Within transition-state theory on r2SCAN+rVV10 (no better than guessing on published processes), the initial uptake of tetrakis(dimethylamido)molybdenum with no inhibitor on bare Co(0001) vs. a-SiO2 (4.1 OH/nm²) (precursor gas at 10 Pa) (remark: this method missed its lab check on sticking probabilities; first steps on ideal surfaces, not a film's selectivity; one patch of a glass that a learned potential made; the slab has a lower form; this approach missed its lab check on selectivity; uptake on Co(0001) may be too high; uptake on SiO2 may be too high) is found to have a log10 of the uptake rate ratio of Co(0001) to SiO2 at 150 °C of 0.0, a log10 of the uptake rate ratio of Co(0001) to SiO2 at 250 °C of 0.0 and a log10 of the uptake rate ratio of Co(0001) to SiO2 at 350 °C of 0.0.